First-principles data

r²SCAN-D4//ωB97X-D3(BJ) predicts that the gas-phase reaction RuO4 + SiH(OSiH3)3 → RuO2(OSi(OSiH3)3)(OH) (second reactant: a molecular model of a hydride; surface modeled: silica) (remark: not checked against measurements) has a H(products) − H(reactants) at 298 K of -275.1 kJ mol⁻¹.
DFT-HSE06 predicts that B on Mg's site next to a vacancy of Mg in MgO (Fm-3m) (in its lowest form at each charge) (remark: the supercell may bias an open shell's anisotropy; not checked against measurements) has a lower bound over defect orientations of the formation energy change per unit tensile biaxial strain in the (001) plane, defect charge 0 of -33 meV/%, a maximum dE_f/dε over defect orientations for biaxial tensile strain in the (001) plane, charge state 0 of 4 meV/%, a strain derivative of the defect formation energy for uniaxial stress along [110] (tensile strain positive), charge state 0, minimum over defect orientations of -39 meV/% and a maximum ∂E_form/∂ε over orientations, uniaxial tension along [110] with lateral relaxation, charge state 0 of 39 meV/%.
r²SCAN+rVV10 predicts that the reaction OH* + AcOH → OAc* + H2O (AcOH = acetic acid) on amorphous TiO2 with 4.1 OH per nm² (1.46 nm² cell) (remark: one patch of a glass that a learned potential made) has an interatomic distance across the newly formed Ti–O bond in the relaxed product of 2.08 Å.
rev-vdW-DF2 gives *CH₃CH → *CH₂CH + *H over Rh(211) (remark: this method missed its lab check) a forward barrier Ea,fwd, referenced to the adsorbed reactant of 0.34 eV.
DFT-r2SCAN gives a Zn atom (bonded to 4 O; 3.03 Å from the defect) at interstitial H (charge +1; as a hydroxyl; nearest metals Zn at 2.5 Å, In at 2.7 Å, Zn at 2.8 Å, Ga at 3.0 Å and Zn at 3.0 Å) in amorphous In-Ga-Zn oxide (In:Ga:Zn = 1:3:2) (remark: such values missed their lab check; a learned potential made the glass) a ⁶⁷Zn quadrupolar coupling constant C_Q of 18.9 MHz and an EFG asymmetry parameter η of 0.00.
DFT-r2SCAN predicts that an O atom (bonded to 1 In, 1 Ga and 1 Zn; 2.48 Å from the defect) at interstitial H (charge -1; as H on metal; nearest metals Ga at 1.7 Å, Ga at 2.0 Å, Zn at 2.9 Å, Ga at 2.9 Å and Ga at 3.4 Å) in amorphous InGaZnO₄ with a low mass density of 5.53 g cm⁻³ (remark: such values missed their lab check; a learned potential made the glass; usually not the lowest form at this charge; includes a lasting rearrangement of the glass) has an electric quadrupole coupling constant C_Q of the O-17 nucleus of 4.01 MHz and an EFG asymmetry parameter η of 0.18.
transition-state theory on r²SCAN+rVV10 gives the reaction Ru(tmm)(CO)3 → C7H5O3Ru* + H* (by C-H scission; Ru(tmm)(CO)3 = tricarbonyl(trimethylenemethane)ruthenium) at a full inhibitor layer of iodoethane (bound by EtI → C2H4* + I* + ½ H2; 2.5 per nm²) on bare Ru(0001) (1.57 nm² cell, gas at 10 Pa) (remark: not checked against measurements; an unconfirmed saddle; with estimated vibrations) a log10 of the prefactor of the reaction from the adsorbed state in s⁻¹ at 250 °C of 12.5 and a lg(k/s⁻¹) for the reaction starting from the adsorbed state, 250 °C of 1.1.
DFT-HSE06 gives P on Ge's site next to a vacancy of Si in zinc-blende SiGe (F-43m) (an ordered alloy, charge -2, spin 1/2, about Cs symmetry, nucleus: Ge with 4 Si at 2.41 to 2.44 Å, 4.19 Å from the atom with the most spin, mean of 2 alike) (remark: rough, as it's sensitive to the k-mesh; the isotropic part lacks core polarization) an isotropic component of the germanium-73 hyperfine tensor of -11.8 MHz and a ⁷³Ge axial hyperfine parameter b (defined by A∥ = a + 2b) of -1.76 MHz.